Calculated properties

La solute in hexagonal tantalum nitride (P-62m) (rich limits set by the pure elements or spontaneous vacancies, ignoring other compounds) was studied in r²SCAN (remark: this method missed its lab check; may not be converged with the cell's size; this route is in doubt), where its equilibrium activation energy for diffusion by the Ta vacancy mechanism, relative to its most stable site (Ta-rich limit) equals 7.53 eV and its equilibrium activation energy for diffusion by the Ta vacancy mechanism, relative to its most stable site (N-rich limit) equals 4.83 eV.